Computed values

| crystal | case | method | remark | result |
|---|---|---|---|---|
| α-cristobalite SiO2(101) with 4.9 single silanols per nm² | etch step (*O)2(*S)SiF + HF(g) + NH3(g) → (*O)(*S)SiF2 + *OH + NH3(g) (HF breaking the Si-O back bond, with NH3 as the proton's relay; S in place of one of the site's O neighbours), 1.63 nm² cell | ωB97M-V//r²SCAN+rVV10 | not checked against measurements; the product is barely a minimum | energy of the adsorbed products relative to the separated reactants, before desorption -0.44 eV |
| single Mo_Al defect 2.9 Å beneath the Al-terminated NiAl(100) surface | - | r²SCAN+rVV10 on rescaled rev-vdW-DF2 geometries | the same calculation in rev-vdW-DF2 missed its lab check on pure metals | segregation energy relative to the equivalent site 5.7 Å below the surface (negative if this site is favored) -0.17 eV |